zincblende SiGe(110) slab, slab thickness 7.9 Å, H-passivated; GGA-PBEsol (remark: doubtful: it includes the strain energy of another functional's geometry); surface energy relative to the bulk and H2 molecules: 0.252 J/m²